DFT results

1. AlGa3Te3Se [Cm, #8], under biaxial strain of -1% in the (001) plane: HSE06+D3 length of lattice vector a 6.845 Å, unit-cell parameter b 3.956 Å, c lattice constant 17.19 Å, D_calc 4.980 g/cm³, average nearest-neighbor distance ⟨dNN⟩ 2.531 Å, minimum first-shell distance around Ga 2.440 Å
2. FeV2S6 [C2/m, #12], ε_[010] = -1%, uniaxial: optB88-vdW DOS near EF (about ±0.2 eV) 0.407 states/eV per atom